Computed values

C1 N4 Nb2 Zr3 [Cm], Ti_Nb center (next to 3 C and 3 N), 1 of 6 replaced / PBEsol / substitution energy -0.9 eV
Bi1 La1 Rb2 Se4 [P2/m], Ge_Bi center, 1 of 4 replaced / PBEsol / substitution energy 1.5 eV
Br3 Sc1, O_Br center in a sheet, 1 of 24 replaced / r2SCAN+rVV10 (remark: doubtful: it includes the strain energy of another functional's geometry) / substitution energy 0.7 eV
ordered In0.8Al0.2As0.2Sb0.8 [P1], Ga_In center (site 4 of 4), 1 of 12 replaced / optB88-vdW (remark: doubtful: it includes the strain energy of another functional's geometry) / substitution energy -0.1 eV